crystal & symmetry & system & functional & result \\
\hline
elemental silicon & - & pair made of substitutional carbon and substitutional nitrogen (C_Si–N_Si), charge 0, C3v symmetry, local vibrational mode: the 2nd highest of 2, 2-fold degenerate & r2SCAN meta-GGA & share of the mode's kinetic energy (on the defect's N) 0.79; share of the mode's kinetic energy (on a Si 1.83 Å from the defect's N, the higher in share of 2 such) 0.07; share of the mode's kinetic energy (on a Si 1.83 Å from the defect's N, the lower in share of 2 such) 0.07; share of the mode's kinetic energy (on a Si 1.84 Å from the defect's N) 0.07 \\
4H-carborundum & P6₃mc & pair made of nitrogen replacing carbon and nitrogen at an interstitial site (N_C–Nᵢ), 4H polytype, charge 0, Cs symmetry, local vibrational mode: the 2nd highest of 5 & r2SCAN meta-GGA & share of the mode's kinetic energy (on the other of the defect's two N) 0.74; share of the mode's kinetic energy (on a Si 1.69 Å from the defect's N) 0.13; share of the mode's kinetic energy (on a Si 1.71 Å from the defect's N) 0.07; angle of the motion from the c axis (for the other of the defect's two N) 28 degrees \\